{"compound": "CCrHfN", "space_group": "P3m1", "system": "neutral C vacancy (site 2 of 3), cell size N_atoms = 48", "method": "PBEsol+DMFT", "largest lasting moment of a d shell in the paramagnet [μB]": 2.698, "largest instantaneous moment of a d shell [μB]": 3.081}
{"compound": "F8Ni2Pt", "space_group": "C2/m", "method": "r²SCAN", "remark": "not the ground state", "energy of formation [eV per atom]": -1.88}
{"compound": "BrClHTl", "space_group": "Cm", "system": "(010) facet, 15.0 Å thick film", "method": "r²SCAN", "remark": "doubtful: it includes the strain energy of another functional's geometry", "surface energy [J/m²]": 0.07}
{"compound": "Co2NiRu", "space_group": "P-6m2", "system": "(11-20) facet, 7.7 Å thick film", "method": "HSE06", "remark": "doubtful: the run may have ended in a false, metastable or unconverged electronic or spin state", "work function [eV]": 4.01}
{"compound": "CoNbSi", "space_group": "P4/nmm", "system": "(001) facet, 12.3 Å thick film", "method": "r2SCAN+rVV10", "calculated band gap [eV]": 0.00}
{"compound": "Ag8AuPt2", "space_group": "C2/m", "system": "(001) facet, 18.3 Å thick film", "method": "HSE06", "calculated band gap [eV]": 0.00}
{"compound": "Bi2GeRh3", "space_group": "Cmc21", "system": "(010) facet, 10.1 Å thick film", "method": "optB88-vdW", "remark": "doubtful: the cell, or its vacuum, may be too small for this result", "density of states within about 0.2 eV of the Fermi level [states/eV per atom]": 0.531}
{"compound": "Al6As5Sb", "space_group": "P-4m2", "system": "substitutional P impurity at the As site (site 3 of 3), site fraction 1/20", "method": "RS-DDH", "calculated widest gap near the Fermi level [eV]": 1.699, "calculated gap between filled and empty levels [eV]": 1.699}